Task: estimate the DFT-PBEsol result for Mn2SeTe [P3m1] (on the lattice of Cd2SeTe).
Answer: magnetic moment 2.50 μB per atom